monoclinic TaNbO$_{5}$ [Cm, No. 8] was studied in PBEsol, where its a equals 12.94 Å, its lattice constant b equals 3.835 Å, its cell length c equals 3.903 Å, its ρ equals 6.068 g/cm3, its mean nearest-neighbour distance equals 1.883 Å and its interaxial angle β in the conventional cell equals 90.49 deg.
rhombohedral Au$_{2}$InSnSb$_{2}$ [R3m, No. 160] was studied in MACE-MPA-0 (machine-learned potential) (remark: doubtful: it relaxed to a cell whose proportions differ from the given one's by over 8%), where its lowest optical-branch frequency at the BZ center (negative for an imaginary mode) equals 29.81 1/cm.
Within PBE+D3(BJ), the (0001) surface of β-Sn3N4 [P63/m] (5.2 Å film) (remark: doubtful: it includes the strain energy of another functional's geometry) is found to have a surface formation energy of 1.8 J m⁻².
the tetragonal Ga$_{3}$AsSb$_{2}$ (1 0 0) surface [I-4m2, No. 119] (slab thickness = 6.3 Å) was studied in PBEsol (remark: doubtful), where its work function equals 4.6 eV.
Within PET-OMAD-S+D3(BJ) (machine-learned potential), a two-dimensional crystal of monoclinic CdZnCl$_{4}$ [C2/m, No. 12] (N = 3 layers) is found to have a cleavage energy of 0.3 J m⁻².
the monoclinic FeNi$_{6}$ (1 0 0) surface [C2/m, No. 12] (slab thickness = 8.2 Å) was studied in PBE, where its surface formation energy equals 2.2 J m⁻².
Within LDA, monoclinic GaNbS$_{2}$Se$_{2}$ [Pm, No. 6] is found to have a calculated E$_{g}$ of 0.0 eV.
Within PBE, the orthorhombic VNbO$_{4}$ (1 0 0) surface [Imm2, No. 44] (slab thickness = 6.0 Å) is found to have a work function of 4.3 eV.
Within r²SCAN+SOC, Ge$_{Si}$ (q = 0) in tetragonal Hf$_{2}$V$_{2}$GeSi [P4mm, No. 99] (24-atom cell, chemical potentials of the pure elements) (remark: doubtful: it includes the strain energy of another functional's geometry) is found to have a defect formation enthalpy ΔH$_{f}$ of 0.3 eV.
Within LDA, monoclinic Cd$_{4}$Se$_{2}$TeS [Pm, No. 6] (remark: doubtful: it includes the strain energy of another functional's geometry) is found to have a ΔE$_{mix}$ vs. R3m Cd$_{2}$SeTe and R3m Cd$_{2}$SeS of 10.12 meV/atom.
As measured, bulk Si (phase not stated) has a smallest direct gap of 3.4 eV (4 K). the lonsdaleite silicon (0001) surface (H-terminated 9.5 Å slab) was studied in HSE06@PBE, where its calculated lowest direct bandgap equals 2.172 eV.
Within r2SCAN, the monoclinic GeSiO$_{4}$ (1 0 0) surface [P2$_{1}$, No. 4] (slab thickness = 4.3 Å) is found to have a calculated E$_{g}$ of 5.0 eV.
Within PBEsol, triclinic HfMn$_{3}$Fe$_{3}$Si$_{4}$Ge$_{2}$ [P1, No. 1] (remark: not the ground state) is found to have a mean density of states in a window of roughly ±0.4 eV centred on E$_{F}$ of 0.694 states/eV per atom, a spin polarization around the Fermi energy of -20.83 %, a largest atomic spin magnetic moment of 1.557 μ_B and a ΔE$_{mix}$ vs. P2 HfMn$_{3}$Fe$_{3}$Ge$_{6}$ and P2 HfMn$_{3}$Fe$_{3}$Si$_{6}$ of -5.102 meV/atom.
Al$_{Ga}$ (q = 0) (site 2 of 2) in monoclinic GaAlP$_{2}$ [Cm, No. 8] (32-atom cell, chemical potentials of the pure elements) was studied in LDA, where its defect formation enthalpy ΔH$_{f}$ equals -0.5 eV.
Within PBEsol, V$_{Cr}$ (q = 0) in A15 trichromium silicide (32-atom supercell) is found to have a mean outward relaxation of the nearest neighbours around the defect of -0.021 Å and a maximum change in position of a host atom of 0.074 Å.
Within HSE06@PBE, a (100) film of SnSiO4 (about 9 Å thick (on the ordered crystal's own axes)) is found to have a calculated E$_{g}$ of 3.6 eV.